tetragonal SrMg$_2$Sb$_2$ (I4/mmm) | HSE06 | density 4.303 g/cm³ | mean nearest-neighbour distance 3.029 angstrom | mean Sb–neighbor distance (4 nearest neighbors) 2.869 angstrom; vs experiment: SrMg2Sb2 (Al2CaSi2 type, P-3m1): density = 4.2 g/cm³ (X-ray density)